[HSE] zircon (ZrSiO₄), (V(Zr) + F(O)) complex, charge 0, spin 1/2, about C1 symmetry, nucleus: O with 1 Si at 1.61 Å and 2 Zr at 2.14 to 2.28 Å, 2.71 Å from the atom with the most spin (remark: this charge is never the stable one): ¹⁷O principal hyperfine coupling constant (smallest in magnitude) = 3.05 MHz, principal component of A(¹⁷O) with the second-largest magnitude = 3.28 MHz, ¹⁷O HFC principal value A_ii (greatest in magnitude) = -9.58 MHz, A_iso^core(¹⁷O) = 3.26 MHz
[r²SCAN] a-In–Ga–Zn–O with cation ratio In:Ga:Zn = 10:1:1, O atom (bonded to 3 In and 1 Zn; 2.85 Å from the defect) at an O vacancy (charge +2; the missing O was bonded to 3 In and 1 Zn; nearest metals In at 2.0 Å, Zn at 2.2 Å, In at 2.2 Å, In at 2.9 Å and Zn at 3.1 Å) (remark: such values missed their lab check; a learned potential made the glass; includes a lasting rearrangement of the glass): NQCC C_Q for ¹⁷O = 3.07 MHz, EFG asymmetry parameter η = 0.32